First-principles data

Task: estimate the LDA result for the CuAl₂ (001) surface in #10 (6.5 Å thin film).
Answer: WF 4.5 eV

Q: What does PBEsol give for the CoTiSi (101̄0) surface in #189 (15.5 Å thin film)?
A: The WF is 4.0 eV.

Task: estimate the PW91 result for the (111) surface of L12 PdCu3 in Pm-3m (8.6 Å film).
Answer: WF 4.8 eV

Task: estimate the PBEsol result for the (11-20) surface of Ti2Pt2GeSi in R3m (6.2 Å film).
Answer: WF 4.3 eV

Q: What does PBE give for the (10-10) surface of Ni2In3 in P-3m1 (3.8 Å film)?
A: The WF is 4.2 eV.

Q: What does r2SCAN give for the α-zirconium monosilicide (100) surface (3.5 Å thin film)?
A: The WF is 2.9 eV.

Task: estimate the PBEsol result for the B2 CoFe (110) surface in #221 (7.9 Å thin film).
Answer: WF 5.0 eV

Q: What does PBEsol give for the MnVSi₄ (100) surface in #12 (3.8 Å thin film)?
A: The WF is 4.5 eV.

Task: estimate the PBE result for the (10-10) surface of ZrN in P63/mmc (11.1 Å film).
Answer: WF 3.4 eV
As measured, ZrN (Fm-3m) has a work function of 3.9 eV.

Q: What does PBE give for a (001)-oriented film of YSb (yttrium antimonide) (thickness of about 9 Å, with substitution of the outermost Y by La)?
A: The WF is 3.4 eV.

Q: What does PBE give for the hcp hafnium (112̄0) surface (8.0 Å thin film)?
A: The WF is 3.2 eV.
In experiments on Hf (P63/mmc), the work function is 3.9 eV (commercially pure, 0.2-3% Zr).

Q: What does PBEsol+D3(BJ) give for the L12 Ag₃Au (111) surface (9.4 Å thin film)?
A: The WF is 4.7 eV.